First-principles data

A Zn atom (neighbours O at 1.95, 1.96 and 2.00 Å; H at 1.63 Å; nearest metal Ga at 2.95 Å; 1.63 Å from the defect) at an O vacancy holding two H (charge 0; as two H on metals; the missing O was bonded to 2 Ga and 1 Zn; nearest metals Ga at 1.9 Å, Zn at 2.1 Å, Ga at 2.5 Å, Ga at 3.1 Å and Zn at 3.4 Å) in amorphous form of InGaZnO4 was studied in HSE06 on r2SCAN geometries (remark: such values missed their lab check; a learned potential made the glass), where its C_Q (e²qQ/h) of ⁶⁷Zn equals -14.0 MHz and its quadrupole asymmetry parameter η equals 0.61.